Randomly distributed substitutional Ir on Al sites in AlIr in No. 221 (6.1 defects per 100 lattice sites, i.e. 12% of the Al sublattice, static lattice, directionally averaged) was studied in r²SCAN + Kubo-Greenwood on PBEsol geometries (remark: not checked against measurements; spin-orbit coupling, which is left out, would probably raise it; a cell changed shape, which a film might not allow), where its residual resistivity equals 211 μΩ cm and its residual resistivity per defect concentration equals 34 μΩ cm per % of sites.

gaseous In(iPr-fmd)2 (name: bis(N,N'-diisopropylformamidinato)indium) was studied in PBE0-D3(BJ)//ωB97X-D3(BJ) (remark: not checked against measurements), where its vertical ionization energy equals 6.22 eV, its adiabatic ionization energy equals 4.90 eV, its vertical electron affinity equals 0.80 eV, its adiabatic electron affinity (the anion is rearranged) equals 1.84 eV and its anion vertical detachment energy (the anion is rearranged) equals 2.84 eV.